Simulation summary

According to r2SCAN shifted to the HSE06 gap, KMgP3O9 [R3] has a long-wavelength limit of the optical refractive index n_∞ of 1.49, a high-frequency dielectric constant of 2.22, a n(589 nm) of 1.50, a double refraction at long wavelengths of 0.013, a Δn(589 nm) of 0.013 and an Abbe value of 85.

According to r2SCAN+rVV10, rubidium dysprosium chloride (Rb3DyCl6) [P2_1/c] has an average electron effective mass of 2.70 mₑ.

According to DFT (r2SCAN), lanthanum magnesium gallium germanide (LaMg2GaGe) [I4mm] (remark: metallic, and in good metals electrons carry most of the heat) has a Pugh's ductility index (B/G) of 1.48, a longitudinal wave speed c_L of 4.92 km/s, a shear sound velocity of 2.93 km/s, a Debye-averaged speed of sound of 3.24 km/s, a Debye temperature θ_D of 342 K and a lower limit of lattice thermal conductivity of 0.75 W/mK.

According to DFT (r2SCAN), CaTaBO5 [C2/c] has a ΔH_f of -3.04 eV/atom.